Simulation summary

With r2SCAN+rVV10, we obtain for AlMeCl2 adsorbed on bare anatase TiO2(101) (coverage 0.86 per nm², intact) (remark: not checked against measurements; counts from the monomer, though the vapour can be largely dimers) an adsorption energy E_ads (negative = exothermic) of -2.59 eV. Calculations on pyridine adsorbed on amorphous SiO2 with 4.1 F per nm² (intact molecule, surface coverage 0.69 nm^-2) with rev-vdW-DF2//r2SCAN+rVV10 (remark: not checked against measurements; one small patch, and a learned potential made the glass; the surface is metastable, as it has a lower form) yield an adsorption energy E_ads (negative = exothermic) of -0.62 eV. Calculations on MoF6 on H-precovered Mo(321) (10.8 H/nm²) (cell cross-section 1.11 nm^2) with optB88-vdW//rev-vdW-DF2 (remark: the same calculation in rev-vdW-DF2 missed its lab check on clean surfaces; an adsorbed state may be short-lived; a ligand has nearly left the adsorbed molecule) yield an E_ads (negative if bound) of -2.52 eV. With RPA+rSE@PBEsol//r2SCAN+rVV10, we obtain for CF2 adsorbed on silicon (100)-(2×1) terminated with one H per dimer atom (intact molecule, surface coverage 0.85 nm^-2) (remark: not checked against measurements; at best metastable, as a reacted form is lower in r2SCAN+rVV10) an adsorption energy E_ads (negative = exothermic) of -0.18 eV. With HSE06-D3//r2SCAN+rVV10, we obtain for Zr(NEtMe)4 adsorbed on amorphous Al2O3 with 7.2 OH per nm² (intact molecule, surface coverage 0.45 nm^-2) (remark: not checked against measurements; one small patch, and a learned potential made the glass; the surface is metastable, as it has a lower form; at best metastable, as a reacted form is lower in r2SCAN+rVV10; a bond of the surface opens) an adsorption energy E_ads (negative = exothermic) of -1.88 eV. With rev-vdW-DF2, we obtain for atomic O adsorbed on TiN(111), with a full layer of NH in the places of the next N (coverage of 1.08 nm⁻²) (remark: not checked against measurements; an idealized termination; a bond of the surface opens) an adsorption energy E_ads (negative = exothermic) of -5.11 eV and an adsorption energy with respect to 1/2 O2(g) of -2.02 eV. With rev-vdW-DF2, we obtain for SiF4 on CsCl-type RuSi(110) terminated by both Ru and Si (remark: this method missed its lab check) an E_ads (negative if bound) of -0.20 eV and a ΔE_f (vs. HF(g), SiH4(g), H2(g)) of -5.35 eV. Calculations on SiMe3(NMe2) adsorbed on hydroxylated monoclinic HfO2(-111), with 2.3 terminal OH and 2.3 bridging OH per nm² (intact molecule, surface coverage 0.76 nm^-2) with RPA+rSE@PBEsol//r2SCAN+rVV10 (remark: not checked against measurements) yield an adsorption energy E_ads (negative = exothermic) of -1.30 eV. Calculations on N2H4 on Cl-precovered Ru(0001) (6.9 Cl/nm²) (cell cross-section 1.02 nm^2) with r2SCAN+rVV10//rev-vdW-DF2 (remark: the same calculation in rev-vdW-DF2 missed its lab check on clean surfaces) yield an E_ads (negative if bound) of -1.96 eV and an adsorption energy penalty vs. the clean surface (positive = weaker binding) of -0.04 eV. Calculations on AlMe2Cl adsorbed on InP(100)-(2×2), ending in P dimers with one H each (intact molecule, surface coverage 0.72 nm^-2) with rev-vdW-DF2//r2SCAN+rVV10 (remark: not checked against measurements; counts from the monomer, though the vapour can be largely dimers; at best metastable, as a reacted form is lower in r2SCAN+rVV10) yield an adsorption energy E_ads (negative = exothermic) of -1.25 eV. With RPBE//rev-vdW-DF2, we obtain for Co(iPr-amd)2 adsorbed on Si-terminated CoSi2(111) precovered with 5.4 Cl per nm² (1.49 nm² cell, iPr-amd: N,N'-diisopropylacetamidinate) (remark: the same calculation in rev-vdW-DF2 missed its lab check on clean surfaces; includes a transfer of charge that depends on the cell, and is probably overstated; may be bound too weakly, as this method favours another spin) an E_ads (negative if bound) of -0.47 eV. With ωB97M-V//r2SCAN+rVV10, we obtain for the PH3/β-Si3N4(0001) adsorption system with site densities of 6.0 per nm² for NH2 and 6.0 per nm² for NH (intact molecule, surface coverage 0.67 nm^-2) (remark: not checked against measurements) an adsorption energy E_ads (negative = exothermic) of -0.26 eV. Calculations on SiH2I2 adsorbed on germanium (100)-(2×1) terminated with one H per dimer atom (intact molecule, surface coverage 0.78 nm^-2) with rev-vdW-DF2//r2SCAN+rVV10 (remark: not checked against measurements) yield an adsorption energy E_ads (negative = exothermic) of -0.37 eV.